Calculated properties

Formula; Symmetry; Method; Remark; CaV2O6–CaNb2O6 mixing energy (C2/m endmembers as reference) [meV atom⁻¹]
CaNbVO6; Cm, monoclinic; r²SCAN; doubtful: the cell and its end members may not have kept one structure; 14.17